Simulation summary

| formula | symmetry | theory | ρ [g/cm^3] | avg. NN distance r<sub>NN</sub> [Å] | unit-cell edge length a [Å] | b [Å] | c-axis lattice parameter [Å] | mean bond length at the Pt site for 10-fold coordination [Å] |
|---|---|---|---|---|---|---|---|---|
| Ca<sub>4</sub>Pd<sub>3</sub>PtIn<sub>2</sub> | #1 | r2SCAN meta-GGA | 6.574 | 2.828 | 5.715 | 5.811 | 8.150 | 2.993 |